Formula, Functional, "200 °C forward rate constant, log10(k/s⁻¹)", "300 °C forward rate constant, log10(k/s⁻¹)", "400 °C forward rate constant, log10(k/s⁻¹)", "log10 kb (s⁻¹ per site, unit coverages) at 300 °C"
Rh(100): BHOC(CF₃)(CHC(CF₃)(O))* -> BOC(CF₃)(CHC(CF₃)(O))* + H*, harmonic transition-state theory on RPBE//rev-vdW-DF2, 10.4, 10.9, 11.2, 3.7